First-principles data

Calculations on vacancy-mediated migration of Pt in MoP (molybdenum monophosphide) (space group P-6m2, no. 187) (on P's site, paired with a vacancy of P, rich limits set by the pure elements or spontaneous vacancies, ignoring other compounds) with optB86b-vdW on r2SCAN geometries (remark: the same calculation in r2SCAN missed its lab check; diffusion in real samples may be far faster) yield an activation energy of diffusion with equilibrium vacancies, Mo-rich of 3.32 eV and an activation energy of diffusion with equilibrium vacancies, P-rich of 4.69 eV.
Calculations on (0001)-oriented wurtzite-type Al₀.₆₇Sc₀.₃₃N between Ru(0001) electrodes at zero bias (8 cation planes thick, ordered alloy with zigzag chains of the rarer cation, hcp Ru strained to fit the film, abrupt single-domain model, with 1/3 N added for each outermost cation at its top interface) with LDA on r2SCAN+rVV10 geometries (remark: not checked against measurements) yield a ΔΦBn (mean of top and bottom interfaces, up minus down polarization) of -0.17 eV and a Eup − E_down per unit area of -1.10 J m-2.
Calculations on an Co cluster (n = 5) deposited on α-cristobalite SiO₂(101) with 4.9 Q³ (single) silanols per nm² (lowest form found, unreacted with the surface) with r2SCAN+rVV10 (remark: this method missed its lab check; rests on an intact structure that is metastable against reacting with the surface) yield a per-atom dissociation energy of the supported cluster into isolated adatoms of 1.59 eV, an average binding energy per atom of the supported cluster, free-atom reference (positive = bound) of 2.43 eV and a fragmentation energy into adsorbed clusters of 3 and 2 atoms of 3.03 eV.
Calculations on the breakup of surface-bound HCOOH into adsorbed HCO and OH fragments on the (0001) face of ruthenium already carrying 2.0 CH₂CHCHCH₂ per square nanometer (1.02 nm² cell) with rev-vdW-DF2 (remark: this method missed its lab check on clean surfaces' barriers; an adsorbed state may be short-lived) yield a reverse barrier height, Eb,rev, from products at infinite separation on the surface of 0.80 eV.